First-principles data

compound  system  functional  lowest spin population on an individual bromine atom from Hirshfeld analysis  highest Hirshfeld atomic spin density on any Br atom
gaseous GeMeBr3⁻  doublet, anion of: tribromo(methyl)germane  ωB97X-D3(BJ)  0.11  0.22
gaseous AsOBr3⁺  doublet, cation of: tribromooxoarsenic  ωB97X-D3(BJ)  0.00  0.08